Simulation summary

compound, case, functional, remark, minimum Mo–Cl bond length [Å], distance from Mo to its farthest bonded Cl neighbor [Å], minimum Mo–Ti bond distance to the substrate [Å], distance from Mo to the farthest surface Ti atom bonded to it [Å], height relative to the topmost heavy atom of the surface before adsorption [Å]
bare Ti(0001), "Mo atom (in Cl4Mo; bonded to 4 Cl, and to 3 Ti of the surface) of the adsorbed product of the step MoCl5 → MoCl4* + Cl*, coverage 0.84 per nm²", r²SCAN+rVV10, the product may have lower forms, 2.49, 2.58, 2.39, 2.67, 1.8